First-principles data

## thermal atomic layer deposition of Rh on Rh(111) from RhCl3 and HCHO, with RhCl3 dosed first, doses: 10 Pa for 2 s then 100 Pa for 10 s, with 5 s purges
a mean-field microkinetic model on rev-vdW-DF2 (worse than guessing on published processes) results
remark: this model missed its lab check; no growth of Rh; that may be false, as this functional puts deposition too far uphill; growth may be false, as a reactant would probably just condense
net Rh growth per cycle (100 °C): 0.00 atoms/nm²